Calculated properties

Formula & Case & Theory & Remark & E(-2/-4) − EV in terms of the 4H-SiC valence band edge [eV] & E(-3/-4) − EV in terms of the 4H-SiC valence band edge [eV] \\
\hline
C on Si's site near the interface of nitrided SiO2 on the polar faces of 4H-SiC & 1.1 Å into the 4H-SiC from interface 2, the C face, (000-1), of 4H-SiC against nitrided SiO2, at a site bonded to 2 C + 2 N & r2SCAN meta-GGA & one site in one model; one charge is only metastable; its depth differs with its charge; the same calculation in HSE06 missed its lab check & 3.49 & 3.48 \\